Computed values

[r²SCAN] CrTiNb8O7 (P4/mmm) (remark: the magnetic order is undecided): largest atomic moment = 3.09 μB, magnetisation = 0.00 T, size of the spin polarisation at Fermi level = 0.00 %, lead of parallel spins over the best other order = -3 meV per magnetic atom
[r²SCAN] V5GaSb2 (#140): largest atomic moment = 1.95 μB, magnetisation = 0.00 T, lead of parallel spins over the best other order = -118 meV per magnetic atom
[r²SCAN+U+rVV10] Cr2SnO5 (#15): largest atomic moment = 2.39 μB, magnetisation = 0.00 T, lead of parallel spins over the best other order = -56 meV per magnetic atom
[r²SCAN] La3Sn (#223) (remark: the magnetic order is undecided): largest atomic moment = 0.21 μB, magnetisation = 0.10 T, size of the spin polarisation at Fermi level = 0.00 %
[r²SCAN] CuIr2O5 (#10): largest atomic moment = 0.50 μB, magnetisation = 0.00 T, size of the spin polarisation at Fermi level = 0.00 %
[r²SCAN+U] NiMnO2 (Pnnm): largest atomic moment = 4.15 μB, magnetisation = 0.00 T, lead of parallel spins over the best other order = -76 meV per magnetic atom
[r²SCAN+U] lithium manganate (LiMn2O4) (#212): largest atomic moment = 4.16 μB, magnetisation = 0.33 T, lead of parallel spins over the best other order = -25 meV per magnetic atom
[r²SCAN] Ba2Mn2Co4Ni4Be3Si3As4 (#139): largest atomic moment = 3.68 μB, magnetisation = 0.00 T, size of the spin polarisation at Fermi level = 0.00 %, lead of parallel spins over the best other order = -511 meV per magnetic atom
[r²SCAN+U] CuBe3O4 (I-42m): largest atomic moment = 0.70 μB, magnetisation = 0.00 T, lead of parallel spins over the best other order = -2 meV per magnetic atom
[r²SCAN+U] CaYNiF7 (#11): largest atomic moment = 1.76 μB, magnetisation = 0.00 T, lead of parallel spins over the best other order = -2 meV per magnetic atom
[r²SCAN+rVV10] FeSc2RuTe6 (#7): largest atomic moment = 3.16 μB, magnetisation = 0.00 T, size of the spin polarisation at Fermi level = 0.00 %, lead of parallel spins over the best other order = -6 meV per magnetic atom
[r²SCAN+U] Zn2CoO4 (#122): largest atomic moment = 3.00 μB, magnetisation = 0.00 T, lead of parallel spins over the best other order = -48.6 meV per magnetic atom
[r²SCAN+U] CuPdO2 (I41/amd): largest atomic moment = 0.60 μB, magnetisation = 0.00 T, lead of parallel spins over the best other order = -13.7 meV per magnetic atom
[r²SCAN+U] CuCoInO4 (P-1): largest atomic moment = 2.43 μB, magnetisation = 0.00 T, lead of parallel spins over the best other order = -31 meV per magnetic atom
[r²SCAN] Cr7Ge (#129): largest atomic moment = 2.77 μB, magnetisation = 0.22 T, size of the spin polarisation at Fermi level = 95 %
[r²SCAN+U] NiVF4 (#14): largest atomic moment = 2.25 μB, magnetisation = 0.00 T, lead of parallel spins over the best other order = -20 meV per magnetic atom
[r²SCAN] Mn4Be (Pm-3m): largest atomic moment = 4.59 μB, magnetisation = 0.85 T, size of the spin polarisation at Fermi level = 33 %, lead of parallel spins over the best other order = -129 meV per magnetic atom
[r²SCAN+rVV10] Ru2SO6 (P-1) (remark: the magnetic order is undecided): largest atomic moment = 0.74 μB, magnetisation = 0.00 T, size of the spin polarisation at Fermi level = 35 %
[r²SCAN+rVV10] LiFeSe2 (P-42m): largest atomic moment = 3.34 μB, magnetisation = 0.00 T
[r²SCAN] BaCoN (#62): largest atomic moment = 1.54 μB, magnetisation = 0.33 T, size of the spin polarisation at Fermi level = 54 %, lead of parallel spins over the best other order = 5 meV per magnetic atom
[r²SCAN+rVV10] CrMnAsF (#59): largest atomic moment = 4.14 μB, magnetisation = 0.00 T, size of the spin polarisation at Fermi level = 0.00 %, lead of parallel spins over the best other order = -105 meV per magnetic atom
[r²SCAN] Mn4Ir2H11 (#1): largest atomic moment = 3.85 μB, magnetisation = 0.00 T, lead of parallel spins over the best other order = -144 meV per magnetic atom
[r²SCAN+U] MnFeO3 (Cc): largest atomic moment = 3.87 μB, magnetisation = 0.00 T, lead of parallel spins over the best other order = -133 meV per magnetic atom
[r²SCAN] CuMnFeO4 (#91): largest atomic moment = 3.58 μB, magnetisation = 0.00 T, lead of parallel spins over the best other order = -199 meV per magnetic atom
[r²SCAN+U] V3O5F (#31): largest atomic moment = 1.38 μB, magnetisation = 0.51 T, lead of parallel spins over the best other order = 10 meV per magnetic atom
[r²SCAN+U] TiRuO4 (#31): largest atomic moment = 0.92 μB, magnetisation = 0.00 T, lead of parallel spins over the best other order = -98 meV per magnetic atom
[r²SCAN+rVV10] TaFe2As3 (#11): largest atomic moment = 2.39 μB, magnetisation = 0.00 T, size of the spin polarisation at Fermi level = 0.00 %, lead of parallel spins over the best other order = -67 meV per magnetic atom
[r²SCAN] Li2Fe3Si3 (#129) (remark: the magnetic order is undecided): largest atomic moment = 2.03 μB, magnetisation = 0.00 T, size of the spin polarisation at Fermi level = 0.00 %, lead of parallel spins over the best other order = -3 meV per magnetic atom
[r²SCAN] Sc2Ta2N (#98) (remark: the magnetic order is undecided): largest atomic moment = 0.18 μB, magnetisation = 0.00 T, size of the spin polarisation at Fermi level = 0.00 %, lead of parallel spins over the best other order = -85 meV per magnetic atom
[r²SCAN+rVV10] AgMoPO4F2 (#2): largest atomic moment = 0.59 μB, magnetisation = 0.00 T, lead of parallel spins over the best other order = -69 meV per magnetic atom
[r²SCAN+U] La4Cu4O9 (#6): largest atomic moment = 0.61 μB, magnetisation = 0.00 T, lead of parallel spins over the best other order = -29 meV per magnetic atom
[r²SCAN] Pd9Te (#129) (remark: the magnetic order is undecided): largest atomic moment = 0.45 μB, magnetisation = 0.00 T, size of the spin polarisation at Fermi level = 0.00 %, lead of parallel spins over the best other order = 0.0 meV per magnetic atom